{"compound": "Zn8Ta7O24(NSO3)", "space_group": "P1", "method": "r²SCANh", "V/N [Å³ per atom]": 12.4}
{"compound": "Y3AsTe3", "space_group": "I4132", "method": "r²SCAN+rVV10", "crystallographic density Dx [g cm⁻³]": 5.52, "E_hull (compound itself excluded from the hull) [meV/atom]": 17, "crystal binding energy relative to isolated atoms [eV atom⁻¹]": 5.08}
{"compound": "Ca3Sc4O9", "space_group": "No. 12", "system": "Cu interstitial defect", "method": "r²SCAN, against HSE06's band edges", "depth of the deepest CTL from the closest band edge [eV]": 1.27}
{"compound": "CsRbTlAlO4", "space_group": "No. 82", "system": "Be substitutional on Al", "method": "r²SCAN, against HSE06's band edges", "acceptor level above the VBM [eV]": 1.54, "depth of the deepest CTL from the closest band edge [eV]": 1.54}
{"compound": "BeAl2SiO6", "space_group": "No. 62", "method": "r²SCAN+rVV10", "net spin moment [μ_B/atom]": 0.00}
{"compound": "Hf2Si2AsTe", "space_group": "Pmna", "method": "r2SCAN meta-GGA", "net spin moment [μ_B/atom]": 0.00}
{"compound": "LiGaSi2O6 clinopyroxene", "space_group": "No. 15", "system": "(100)-oriented surface", "method": "r2SCAN meta-GGA", "surface energy γ [J m-2]": 1.10}
{"compound": "LiAgF6", "space_group": "R-3", "method": "r²SCAN+rVV10", "formation energy per atom [eV atom⁻¹]": -1.47}
{"compound": "Mg5Cd2NiO8", "space_group": "No. 123", "method": "r²SCAN+U", "G-modulus [GPa]": 91, "Young's modulus of elasticity [GPa]": 230}
{"compound": "Bi2MgTe4", "space_group": "C2/m", "method": "r²SCAN+rVV10", "crystallographic density Dx [g cm⁻³]": 6.74, "E_hull (compound itself excluded from the hull) [meV/atom]": 19, "crystal binding energy relative to isolated atoms [eV atom⁻¹]": 2.88}
{"compound": "Hg2ScIn3Sn2S12", "space_group": "No. 12", "method": "r²SCAN+rVV10", "formation energy per atom [eV atom⁻¹]": -0.76}
{"compound": "chromium arsenate (CrAsO4)", "space_group": "No. 74", "method": "HSE06 hybrid DFT", "V/N [Å³ per atom]": 12.8}